one Zr adatom on free-standing monolayer 1H-MoS<sub>2</sub> with one Mo replaced by Nb was studied in RPBE on r²SCAN+rVV10 geometries (remark: not checked against measurements; assumes that the spin changes freely), where its E<sub>b</sub> for penetration through the sheet, from the landing site equals 3.64 eV.
lone gold adatom on suspended monolayer 1H-TaS<sub>2</sub> with a tantalum monovacancy was studied in r²SCAN+rVV10 on rev-vdW-DF2 geometries (remark: not checked against measurements; a trap on the path costs more to leave; leaving the opening costs more; noisy, as this method makes the sheet falsely magnetic), where its E<sub>b</sub> for penetration through the sheet, from the landing site equals 0.22 eV.
one Cu atom on free-standing pristine monolayer GaSe was studied in rev-vdW-DF2 on r²SCAN+rVV10 geometries (remark: not checked against measurements; a trap on the path costs more to leave), where its E<sub>b</sub> for penetration through the sheet, from the landing site equals 0.39 eV.
Within HSE06+rVV10 on r²SCAN+rVV10 geometries, one Na atom on defect-free freestanding single-layer GaS (remark: not checked against measurements) is found to have an E<sub>b</sub> for penetration through the sheet, from the landing site of 2.31 eV.
Li on free-standing pristine 1L h-BN under +6% biaxial strain (tensile) was studied in rev-vdW-DF2 on r²SCAN+rVV10 geometries (remark: not checked against measurements), where its E<sub>b</sub> for penetration through the sheet, from the landing site equals 4.18 eV.
Within r²SCAN+rVV10, one Fe atom on defect-free freestanding single-layer GaS (remark: not checked against measurements; a trap on the path costs more to leave) is found to have an E<sub>b</sub> for penetration through the sheet, from the landing site of 0.01 eV.
lone hafnium atom on a free-standing one-layer 1H-TaS<sub>2</sub> membrane with one missing S atom in the top face was studied in r²SCAN+rVV10 on rev-vdW-DF2 geometries (remark: not checked against measurements; noisy, as this method makes the sheet falsely magnetic), where its activation energy for passing through the sheet from above, starting from the landing site equals 2.09 eV and its E<sub>a</sub> for penetration of the sheet from below, from the landing site equals 1.88 eV.
isolated Nb atom on suspended pristine single-layer h-BN was studied in HSE06+rVV10 on r²SCAN+rVV10 geometries (remark: not checked against measurements; assumes that the spin changes freely), where its E<sub>b</sub> for penetration through the sheet, from the landing site equals 5.20 eV.
Within rev-vdW-DF2 on r²SCAN+rVV10 geometries, one Fe atom on free-standing monolayer 1H-MoS2 with one S vacancy in the upper face (remark: not checked against measurements; assumes that the spin changes freely) is found to have an activation energy for passing through the sheet from above, starting from the landing site of 2.94 eV and an E<sub>a</sub> for penetration of the sheet from below, from the landing site of 1.51 eV.
Within HSE06+rVV10 on r²SCAN+rVV10 geometries, one Fe atom on suspended single-layer 1T-PtSe<sub>2</sub> with a closest-spaced pair of V_Se, one per face (remark: not checked against measurements; leaving the opening costs more) is found to have an E<sub>b</sub> for penetration through the sheet, from the landing site of 0.99 eV.
Within HSE06+rVV10 on r²SCAN+rVV10 geometries, lone zinc atom on a free-standing one-layer 1H-MoS<sub>2</sub> membrane with one missing S atom in the top face (remark: not checked against measurements; assumes that the spin changes freely) is found to have an activation energy for passing through the sheet from above, starting from the landing site of 5.06 eV and an E<sub>a</sub> for penetration of the sheet from below, from the landing site of 3.91 eV.
Within RPBE on r²SCAN+rVV10 geometries, Co on free-standing pristine 1L h-BN under +6% biaxial strain (tensile) (remark: not checked against measurements; assumes that the spin changes freely) is found to have an E<sub>b</sub> for penetration through the sheet, from the landing site of 2.33 eV.